DFT results

At the DFT-r2SCAN level, CsMgBiH₆ [P3m1] shows a crystal density of 3.450 g/cm3, an average nearest-neighbour interatomic distance of 1.942 Å, a length of lattice vector a of 6.672 Å, a c of 4.647 Å and a mean distance between the cesium site and the 12 closest atoms of 3.246 Å.
According to PBE+D3(BJ), Ca₂CdSnF₈ [P4mm] has a crystal density of 4.287 g/cm3, an average nearest-neighbour interatomic distance of 2.232 Å, a length of lattice vector a of 4.325 Å, a c of 9.594 Å and a mean distance between the cadmium site and the 5 closest atoms of 2.169 Å.
At the DFT-PBE level, Cd₂HgSe₃ [Imm2] shows a crystal density of 6.076 g/cm3, an average nearest-neighbour interatomic distance of 2.692 Å, a length of lattice vector a of 4.410 Å, a lattice parameter b of 13.21 Å, a c of 6.215 Å and a mean distance between the selenium site and the 4 closest atoms of 2.696 Å.
According to rev-vdW-DF2, Zr₄SSeTe₆ [Pm] has a crystal density of 6.123 g/cm3, an average nearest-neighbour interatomic distance of 2.770 Å, a length of lattice vector a of 6.618 Å, a lattice parameter b of 3.834 Å, a c of 13.27 Å and a lattice angle β of the conventional cell of 90.17 °.
At the DFT-PBEsol level, TiIrCoNi [Pmmm] shows a crystal density of 12.16 g/cm3, an average nearest-neighbour interatomic distance of 2.580 Å, a length of lattice vector a of 3.634 Å, a lattice parameter b of 3.664 Å, a c of 3.668 Å and a mean distance between the titanium site and the 12 closest atoms of 2.585 Å.
According to DFT-PBEsol, GeSi6C [Cm] has a crystal density of 3.015 g/cm3, an average nearest-neighbour interatomic distance of 2.136 Å, a length of lattice vector a of 12.17 Å, a lattice parameter b of 3.649 Å, a c of 6.376 Å and a lattice angle β of the conventional cell of 100.1 °.
At the DFT-PBEsol level, B2 BePd shows a crystal density of 8.747 g/cm3, an average nearest-neighbour interatomic distance of 2.423 Å, a length of lattice vector a of 2.798 Å and a mean distance between the palladium site and the 8 closest atoms of 2.423 Å. In experiments on it, the density is 8.54 g/cm³ (X-ray density) and a = 2.813 Å (CsCl type).
At the DFT-PBE level, ordered Ta₀.₅Nb₀.₅C [Imma] shows a crystal density of 11.02 g/cm3, an average nearest-neighbour interatomic distance of 2.234 Å, a length of lattice vector a of 6.331 Å, a lattice parameter b of 8.954 Å and a c of 6.333 Å.
According to DFT-PBE, ordered Hf₀.₇₅Ti₀.₂₅O₂ [P-4m2] has a crystal density of 8.914 g/cm3, an average nearest-neighbour interatomic distance of 2.038 Å, a length of lattice vector a of 3.561 Å, a c of 10.45 Å and a mean distance between the titanium site and the 4 closest atoms of 1.998 Å.
According to DFT-PBEsol, BaSn₃ [Pm-3m] has a crystal density of 7.033 g/cm3, an average nearest-neighbour interatomic distance of 3.454 Å, a length of lattice vector a of 4.884 Å and a mean distance between the barium site and the 12 closest atoms of 3.454 Å.
At the DFT-PBEsol level, TiGe [F-43m] shows a crystal density of 4.185 g/cm3, an average nearest-neighbour interatomic distance of 2.495 Å, a length of lattice vector a of 5.762 Å and a shortest interatomic distance involving Ti of 2.495 Å. Measurements on TiGe (orthorhombic, Pmm2) find a density of 5.86 g/cm³.
According to r2SCAN+D3(BJ), In4SeS3 [P-6m2] has a crystal density of 4.834 g/cm3, an average nearest-neighbour interatomic distance of 2.552 Å, a length of lattice vector a of 3.908 Å and a c of 32.96 Å.
At the DFT-r2SCAN level, SrBaHfSnO₆ [P4/mmm] shows a crystal density of 7.350 g/cm3, an average nearest-neighbour interatomic distance of 2.217 Å, a length of lattice vector a of 4.123 Å, a c of 16.43 Å and a mean distance between the tin site and the 6 closest atoms of 2.055 Å.
At the DFT-PBE level, Ga2ScB3N6 [P3m1] shows a crystal density of 4.532 g/cm3, an average nearest-neighbour interatomic distance of 1.704 Å, a length of lattice vector a of 2.931 Å, a c of 14.81 Å and a mean distance between the scandium site and the 4 closest atoms of 1.997 Å.
According to DFT-PBEsol, In3Li5O4 [Pm] has a crystal density of 4.282 g/cm3, an average nearest-neighbour interatomic distance of 1.910 Å, a length of lattice vector a of 5.053 Å, a lattice parameter b of 6.134 Å, a c of 6.040 Å and a lattice angle β of the conventional cell of 113.4 °.
At the DFT-PBE level, Cs3HBr2 [P-6m2] shows a crystal density of 3.416 g/cm3, an average nearest-neighbour interatomic distance of 3.540 Å, a length of lattice vector a of 4.875 Å, a c of 13.21 Å and a mean distance between the hydrogen site and the 6 closest atoms of 3.431 Å.